copper(I) phosphate [P-43m] by DFT-r2SCAN => density of states at the Fermi level 0.11 per eV per atom
ZnInGa2 [P4/mmm] by DFT-r2SCAN => density of states at the Fermi level 0.34 per eV per atom
Ca6Mg23 [Fm-3m] by DFT-r2SCAN => density of states at the Fermi level 0.56 per eV per atom
Sc5PtAg4 [P4/mmm] by DFT-r2SCAN => density of states at the Fermi level 0.65 per eV per atom
ScCo2Si2 [I4/mmm] by DFT-r2SCAN => density of states at the Fermi level 0.42 per eV per atom
Ti3CoC [Cmcm] by DFT-r2SCAN => density of states at the Fermi level 0.62 per eV per atom
YSc5Ag4 [P4/mmm] by DFT-r2SCAN => density of states at the Fermi level 0.78 per eV per atom
Y3Pt2CuIn3 [P-62m] by DFT-r2SCAN => density of states at the Fermi level 0.57 per eV per atom
Nb2Cr3Mn [R-3m] by DFT-r2SCAN => density of states at the Fermi level 0.70 per eV per atom
CuNbSe2 [P63mc] by DFT-r2SCAN => density of states at the Fermi level 0.031 per eV per atom
PuOsB2 [Pnma] by DFT-r2SCAN => density of states at the Fermi level 0.43 per eV per atom
La3Cu3Al8 [Immm] by DFT-r2SCAN => density of states at the Fermi level 0.44 per eV per atom
Rb2LaF6 [P-62m] by DFT-r2SCAN => density of states at the Fermi level 1.03 per eV per atom
Sr2GaBiAs [P21/m] by r2SCAN+rVV10 => density of states at the Fermi level 0.40 per eV per atom
Ti4GeC3 MAX phase by DFT-r2SCAN => density of states at the Fermi level 0.30 per eV per atom
BaRhBiAs [P4/nmm] by r2SCAN+rVV10 => density of states at the Fermi level 0.62 per eV per atom
Ca2In8Ga [P4/mmm] by DFT-r2SCAN => density of states at the Fermi level 0.40 per eV per atom
Nb2V3Si [P63/mmc] by DFT-r2SCAN => density of states at the Fermi level 0.82 per eV per atom
NiAuBi3 [C2/m] by DFT-r2SCAN => density of states at the Fermi level 0.39 per eV per atom
Mg2Pd5Bi [Pbam] by DFT-r2SCAN => density of states at the Fermi level 0.39 per eV per atom
Sr2RhInN [P4/mmm] by DFT-r2SCAN => density of states at the Fermi level 0.65 per eV per atom
NiRu3As4 [Pm] by DFT-r2SCAN => density of states at the Fermi level 0.31 per eV per atom
BaSr2AsN [P4/mmm] by r2SCAN+rVV10 => density of states at the Fermi level 0.010 per eV per atom
LaNiSb2 [I4/mmm] by DFT-r2SCAN => density of states at the Fermi level 0.66 per eV per atom